Computed values

Crystal & Symmetry & Case & Method & Result \\
\hline
Sr2CuTeO6 & I4/m & bands: r2scan, kelvin: 600 & r²SCAN+DMFT on the frontier bands at 600 K & instantaneous local moment √⟨m_z²⟩ from DMFT for the frontier bands 1 μ_B \\
orthorhombic TiOBr & Pmmn & - & r²SCAN+DMFT on the frontier bands at 600 K & instantaneous local moment √⟨m_z²⟩ from DMFT for the frontier bands 1 μ_B \\
Sr3Cr2O8 & C2/c & bands: r2scan, kelvin: 600 & r²SCAN+DMFT on the frontier bands at 600 K & instantaneous local moment √⟨m_z²⟩ from DMFT for the frontier bands 1 μ_B \\
orthorhombic LaCrOS$_{2}$ & Pnma & - & PBEsol+DMFT on the frontier bands at 600 K, paramagnetic & instantaneous local moment √⟨m_z²⟩ from DMFT for the frontier bands 2.99 μ_B; E$_{g}$ (paramagnetic, frontier-band DMFT) 2.8 eV; long-lived local moment from DMFT on the frontier bands 3 μ_B \\
monoclinic K$_{2}$MnO$_{4}$ & C2/m & bands: r2scan, kelvin: 600 & r²SCAN+DMFT on the frontier bands at 600 K & instantaneous local moment √⟨m_z²⟩ from DMFT for the frontier bands 1 μ_B \\
Sr2HfNbO6 & P2_1/c & bands: r2scan, kelvin: 600 & r²SCAN+DMFT on the frontier bands at 600 K & instantaneous local moment √⟨m_z²⟩ from DMFT for the frontier bands 1 μ_B \\
O3-NaTiO$_{2}$ & - & bands: r2scan, kelvin: 600 & r²SCAN+DMFT on the frontier bands at 600 K & instantaneous local moment √⟨m_z²⟩ from DMFT for the frontier bands 1 μ_B \\